1. Ni6FeGe [P4/mmm, tetragonal], platinum incorporated on the iron sublattice (Pt(Fe)), substitution level 1/4: optB86b-vdW (remark: doubtful: it includes the strain energy of another functional's geometry) substitution energy 0.30 eV
2. MgHOF [Pnma, orthorhombic], chlorine incorporated on the oxygen sublattice (Cl(O)), substitution level 1/8: DFT (LDA) (remark: doubtful: it includes the strain energy of another functional's geometry) substitution energy 6.43 eV
3. Ti2ZrN [Cmmm, orthorhombic], tin incorporated on the titanium sublattice (Sn(Ti)), substitution level 1/18: DFT (r2SCAN) substitution energy 2.04 eV
4. Cd2MgO3 [Cmc21, orthorhombic], zinc incorporated on the cadmium sublattice (Zn(Cd)), substitution level 1/12: hybrid DFT (HSE06) (remark: doubtful: it includes the strain energy of another functional's geometry) substitution energy -0.86 eV
5. CoTa2 [I4/mcm, tetragonal], chromium incorporated on the cobalt sublattice (Cr(Co)), substitution level 1/8: hybrid DFT (HSE06) substitution energy 2.09 eV
6. Zr3S4Se2 [P-3m1, trigonal], bromine incorporated on the selenium sublattice (Br(Se)), substitution level 1/14: HSE06+D3(BJ) (remark: doubtful: it includes the strain energy of another functional's geometry) substitution energy -0.25 eV
7. Ga8As5Sb3 [Pmm2, orthorhombic], germanium incorporated on the arsenic sublattice (Ge(As)) (site 1 of 4), substitution level 1/10: SevenNet-0+D3(BJ) (machine-learned potential) substitution energy 0.72 eV
8. Au2Sb [P63/mmc, hexagonal], silicon incorporated on the antimony sublattice (Si(Sb)), substitution level 1/8: r²SCAN+D3(BJ) substitution energy 0.36 eV
9. Cu3KSe2 [C2/m, monoclinic], zinc incorporated on the copper sublattice (Zn(Cu)) (9-fold site), substitution level 1/18: hybrid DFT (HSE06) (remark: doubtful: it includes the strain energy of another functional's geometry) substitution energy 0.96 eV
10. Ge2N2O [Cm], Na substituting for Ge, 1 in 12: hybrid DFT (HSE06) (remark: doubtful: it includes the strain energy of another functional's geometry) substitution energy 6.77 eV
11. Na3TeF [R-3m, rhombohedral], arsenic incorporated on the tellurium sublattice (As(Te)), substitution level 1/7: DFT-PBEsol substitution energy 2.61 eV
12. Ba4Ta2O9 [P63/m], Mn substituting for Ta, 1 in 4: DFT (r2SCAN) substitution energy 5.97 eV
13. zinc silicate-II, molybdenum incorporated on the silicon sublattice (Mo(Si)), substitution level 1/6: AM05 (remark: doubtful: it includes the strain energy of another functional's geometry) substitution energy 4.78 eV
14. Al7Rh2Ru5 [P2/m, monoclinic], tin incorporated on the aluminum sublattice (Sn(Al)) (site 3 of 4), substitution level 1/14: hybrid DFT (HSE06) substitution energy 1.12 eV
15. orthorhombic germanium selenide, cobalt incorporated on the germanium sublattice (Co(Ge)), substitution level 1/16: DFT (r2SCAN) (remark: doubtful: it includes the strain energy of another functional's geometry) substitution energy 0.64 eV
16. Rh2PtAl [I-4m2], Pb substituting for Al, 1 in 8: DFT-PBEsol substitution energy 2.54 eV
17. paramontroseite vanadium dioxide [Pnma, orthorhombic], sodium incorporated on the vanadium sublattice (Na(V)), substitution level 1/8: DFT-PBEsol substitution energy 2.13 eV
18. IrCa4O6 [R-3c, rhombohedral], niobium incorporated on the iridium sublattice (Nb(Ir)), substitution level 1/4: DFT (r2SCAN) (remark: doubtful) substitution energy -6.70 eV
19. Al8YCa3 [P3m1, trigonal], scandium incorporated on the calcium sublattice (Sc(Ca)) (next to 12 Al and 4 Ca), substitution level 1/9: DFT (r2SCAN) substitution energy -0.25 eV
20. Cu2ZnSnS4 [I-4], Re substituting for Cu (site 2 of 2), 1 in 8: BEEF-vdW (remark: doubtful: it includes the strain energy of another functional's geometry) substitution energy 2.87 eV
21. Mg2SnSiAs4 [I-4], In substituting for Mg (site 2 of 2), 1 in 10: AM05 (remark: doubtful: it includes the strain energy of another functional's geometry) substitution energy 1.33 eV
22. Zn2Pd8P [P4/mmm, tetragonal], cadmium incorporated on the zinc sublattice (Cd(Zn)), substitution level 1/8: r²SCAN+D3(BJ) substitution energy 0.14 eV
23. Ni2IrLa [R3m, rhombohedral], manganese incorporated on the iridium sublattice (Mn(Ir)), substitution level 1/8: DFT-PBEsol substitution energy 0.96 eV
24. Ga4Zn3Ba [P4/mmm, tetragonal], cadmium incorporated on the gallium sublattice (Cd(Ga)), substitution level 1/16: DFT-PBEsol substitution energy 0.39 eV